Task: estimate the hybrid DFT (HSE06) result for a vacancy on the Ga site near the interface of HfO₂ and GaN (0001) (depth 6.1 Å in GaN, interface 1 = Ga-polar (0001) GaN meeting HfO₂, 4 N nearest neighbours) (remark: one site in one model; a metastable level; not converged with the cell's size; this method missed its lab check; includes rebonding).
Answer: vertical charge transition level above the GaN VBM (charge -2 → -3) 2.79 eV, E(q = -3, geometry of q = -2) − E(q = -3, relaxed geometry) 1.08 eV, vertical charge transition level above the GaN VBM (charge -3 → -2) 1.10 eV, E(q = -2, geometry of q = -3) − E(q = -2, relaxed geometry) 0.61 eV and ΔQ (-2/-3) 11.3 amu^½ Å

Task: estimate the hybrid DFT (HSE06) result for a single aluminum vacancy near the interface of fully strained Al₀.₅Ga₀.₅N on (0001)-oriented GaN (1.0 Å into Al₀.₅Ga₀.₅N from interface 2, the N-polarity (0001̄) surface of GaN adjoining Al₀.₅Ga₀.₅N, 4 N first neighbours) (remark: one site in one model; one charge is only metastable; the defect moves or rebonds away from this site; not converged with the cell's size; this method missed its lab check).
Answer: vertical charge transition level above the GaN VBM (charge +4 → +3) 0.71 eV, E(q = +3, geometry of q = +4) − E(q = +3, relaxed geometry) 0.73 eV, vertical charge transition level above the GaN VBM (charge +3 → +4) -0.60 eV, E(q = +4, geometry of q = +3) − E(q = +4, relaxed geometry) 0.58 eV and ΔQ (+4/+3) 1.9 amu^½ Å